DFT results

The Li_Cu defect in intermetallic NiCuAl2 [No. 225] (1/8 substitution) was studied in hybrid DFT (HSE06) (remark: doubtful: it includes the strain energy of another functional's geometry), where its ΔE_sub equals 0.05 eV.

The Au_Zn defect in magnesium tin zinc oxide (Mg2SnZnO4) [No. 25] (1/4 substitution) was studied in PET-OMat-S+D3(BJ) (machine-learned potential), where its ΔE_sub equals 2.08 eV.